First-principles data

[LDA] Zr2Ti3N5 (No. 166), substitutional oxygen on the nitrogen site (next to 6 Ti), 20% O doping: density of states within about 0.4 eV of the Fermi energy = 0.454 states/eV per atom
[PBEsol] fcc Ti: density of states within about 0.4 eV of the Fermi energy = 1.622 states/eV per atom
[r2SCAN] LuSc3S4 (No. 221): density of states within about 0.4 eV of the Fermi energy = 0.488 states/eV per atom, max. Γ phonon freq. (computed cell) = 329.5 cm-1, formation energy referenced to the Fm-3m phases of ScS and LuS = 2.831 meV/atom
[PBEsol] NbTi3Si2Ge2 (No. 47): density of states within about 0.4 eV of the Fermi energy = 0.605 states/eV per atom